First-principles data

Formula & Symmetry & Case & expt. & Functional & Remark & Result \\
\hline
hexagonal GeSn & P63/mmc & - & - & GFN1-xTB (tight binding) & doubtful: it relaxed to a cell whose proportions differ from the given one's by over 8% & atomic volume 21.4 Å³/atom \\
hexagonal Mo3S8W & P-6m2 & -1.5% uniaxial strain along [11-20] & - & GFN1-xTB (tight binding) & - & directionally averaged hole effective mass (harmonic mean) 1.022 m₀ \\
gamma-HTi & P42/mmc & - & - & GGA-PBEsol & - & DOS near EF (about ±0.2 eV) 0.564 states/eV per atom; mean Fermi velocity ⟨vF⟩ 2.532 10⁵ m/s \\
monoclinic HfNbO8Ti2 & Cm & +1.6% biaxial strain in the (100) plane & - & SevenNet-l3i5 (machine-learned potential) & - & atomic volume 13.6 Å³/atom \\
trigonal Cd2S3SeZn2 & P3m1 & on the lattice of Mg2Zn2S3Se & - & r²SCAN & - & lowest optical phonon frequency at Γ (imaginary shown as negative) 28.26 cm⁻¹ \\
rhombohedral CoFeNi2 & R3m & at 1.5 GPa & - & GGA-PBEsol & - & DOS near EF (about ±0.2 eV) 1.200 states/eV per atom; spin polarization ratio near the Fermi energy -73.82 %; maximum atom-resolved spin moment 2.739 μB \\
monoclinic S5Se3Sn4 & Cm & -1% biaxial strain in the (001) plane & - & GGA-PBEsol & - & strain energy per atom 1.492 meV/atom; mean in-plane normal stress in the tension-positive convention -0.949 GPa \\
rhombohedral Cd2GeO6Sn & R3 & - & - & HSE & - & calculated E_gap 2.56 eV \\
Ni & Fm-3m & - & saturation moment per atom = 0.6 μB (bulk) & DFT-LDA & - & total magnetic moment per atom 0.60 μ_B/atom \\
CuGaCd & Pmmm & -2.25% biaxial strain in the (001) plane & - & GGA-PBEsol & - & longest Cu bond length in the first coordination shell 2.711 Å \\
rhombohedral BaMgSeTe & R3m & - & - & PBE0@PBE & - & calculated E_gap 3.10 eV \\
orthorhombic N3Sc2Y & Immm & +1% uniaxial strain along [100] & - & GGA-PBEsol & without LO-TO splitting & highest-frequency Γ mode without LO–TO splitting 540 cm⁻¹ \\